First-principles data

| crystal | symmetry | case | measured | functional | result |
|---|---|---|---|---|---|
| Mo3InO9 | P6mm | +3.6% uniaxial strain along [0001] | - | DFT (r2SCAN) | lattice parameter a 7.248 Å; lattice parameter c 4.196 Å; mass density 4.755 g cm⁻³; average nearest-neighbor distance 1.883 Å; smallest first-neighbour distance of molybdenum 1.704 Å; longest Mo–X distance (X = first-shell neighbor) 1.924 Å |
| SnZrO3 | P4mm | - | - | DFT (r2SCAN) | lattice parameter a 4.081 Å; lattice parameter c 4.347 Å; mass density 5.916 g cm⁻³; average nearest-neighbor distance 2.097 Å; smallest first-neighbour distance of tin 2.428 Å; longest Sn–X distance (X = first-shell neighbor) 2.428 Å |
| A15 V₃Pt | - | - | a = 4.808 Å (cubic) | DFT (r2SCAN) | lattice parameter a 4.783 Å; mass density 10.56 g cm⁻³; average nearest-neighbor distance 2.462 Å |
| monoclinic Ru₂As₃P | Pm, No. 6 | +2.4% biaxial strain in the (001) plane | - | hybrid DFT (HSE06) | lattice parameter a 5.453 Å; lattice constant b 3.008 Å; lattice parameter c 6.050 Å; mass density 7.662 g cm⁻³; average nearest-neighbor distance 2.400 Å; smallest first-neighbour distance of arsenic 2.434 Å |